Compound, Symmetry, Functional, Heat of formation [eV atom⁻¹], observed
NaSrAs, P-62m, HSE06, -0.97, -
montroydite (HgO), -, r2SCAN, -0.40, formation enthalpy = -21.62 kcal/mol (yellow form)
CoNiSi4, R-3m, r2SCAN, -0.42, -
Ni12Pt3Al, P4/mmm, r2SCAN, -0.16, -
elpasolite Cs2KInF6, -, r2SCAN, -3.02, -
cubic BAs, F-43m, PBEsol, -0.04, -
BaRh2Ge2, P2_1/c, r2SCAN, -0.81, -
Ba3P2Se8, P2_1/c, r2SCAN+rVV10, -1.31, -